[PBEsol] tetragonal AgSnTiZn (P4mm): ρ0λ along c = 32.21 10⁻¹⁶ Ω m²
[LAK] cubic CuPbSb (P213): calculated band-gap energy = 0.0 eV
[PBEsol] tetragonal HfMoPdTi (P4mm): C13 = 119.1 GPa, C33 = 276.1 GPa, C44 = 51.54 GPa, polarization-averaged intraband plasma energy = 4.304 eV, Drude plasma frequency for light polarized in the basal plane = 4.563 eV, free-carrier plasma energy in the c direction = 3.733 eV
[r2SCAN+SOC] tetragonal Al4Ga2LaZn (P4/mmm): formation enthalpy = -0.3 eV/atom
[r2SCAN] half-Heusler AsIrZr (F-43m): polycrystalline shear modulus in the Voigt-Reuss-Hill approximation = 67.88 GPa, aggregate Young's modulus Y (VRH) = 179.8 GPa, C11 = 246.7 GPa, C12 = 132.8 GPa, C44 = 76.34 GPa
[r2SCAN] cubic AuInIrZr (F-43m): density = 13.48 g cm⁻³, ⟨dNN⟩ = 2.877 angstrom, cell length a = 6.645 angstrom, average distance from the Au site to its 8 nearest neighbors = 2.877 angstrom
[rev-vdW-DF2] trigonal BTe (P-3m1): V/N = 21 Å3/atom
[r2SCAN] monoclinic CuInSe3Sr (P21/m) (remark: doubtful): hole conductivity effective mass (directional harmonic mean) = 0.833 mₑ
[MACE-MPA-0 (machine-learned potential)] monoclinic In6Sb3SeTe2 (C2/m): formation enthalpy = -0.2 eV/atom
[r2SCAN] rhombohedral Ba2Br6KNa (R3), +0.75% biaxial strain in the (0001) plane: energy relative to the unstrained structure = 0.296 meV per atom, mean biaxial stress (tension positive) = 0.162 GPa
[PBEsol] cubic AgCaPt4 (F-43m): room-temperature resistivity = 28 micro-ohm cm
[rVV10] rhombohedral tin monotelluride (R-3m), +1.5% biaxial strain in the (0001) plane, other dimensions held (remark: without LO-TO splitting): highest phonon wavenumber at q = 0 (without LO–TO splitting) = 151 cm⁻¹
[HSE12] rhombohedral Al3InN5Sc (R3m), -2.4% uniaxial strain along [0001]: V/N = 12 Å3/atom
[r2SCAN] CaHOF (R3m), -0.8% biaxial strain in the (0001) plane: cell length a = 3.548 angstrom, length of lattice vector c = 14.90 angstrom, density = 2.333 g cm⁻³, ⟨dNN⟩ = 1.522 angstrom, minimum distance from H to its nearest neighbors = 0.968 angstrom, distance from hydrogen to the furthest atom in its first coordination sphere = 0.968 angstrom
[r2SCAN] tetragonal Cd2GeSiSr2 (P4mm): lowest zone-centre optic mode frequency (negative when imaginary) = 81.70 cm⁻¹
[vdW-DF2] Sr2Au3Sn (R-3m): V/N = 28 Å3/atom
[r2SCAN] cubic Cr2MnTa (F-43m), -1.2% biaxial strain in the (111) plane: cell length a = 5.865 angstrom, density = 11.19 g cm⁻³, ⟨dNN⟩ = 2.523 angstrom, minimum distance from Cr to its nearest neighbors = 2.520 angstrom, distance from chromium to the furthest atom in its first coordination sphere = 2.599 angstrom, out-of-plane strain ε⊥ for the (111) orientation = 1.338 %
[MACE-MPA-0 (machine-learned potential)] Sc2Au3In2 (R-3m): formation enthalpy = -0.6 eV/atom
[PBEsol] trigonal AlIn5P6 (P3m1) (remark: doubtful): average ε∞ = 10.31, isotropically averaged refractive index n(λ → ∞) = 3.211
[HSE06] tetragonal BaNPt (P42/mmc) (remark: doubtful: it includes the strain energy of another functional's geometry): formation enthalpy = -0.6 eV/atom
[MVS] MgHg2SSe2 (P3m1) (remark: doubtful: the gap is so narrow that the bands may be crossed or inverted): calculated minimum direct band gap = 0.697 eV
[PET-OMAD-S (machine-learned potential)] Zr4PtCu (I422): formation enthalpy = -0.5 eV/atom
[HSE06] hexagonal BiS2Ti (P-6m2), +3.6% shear strain between [11-20] and [0001]: calculated band-gap energy = 0.0 eV
[LDA] Ni2AuSn (Cmcm): electronic density of states near the Fermi level (within about 0.2 eV) = 0.551 states/eV per atom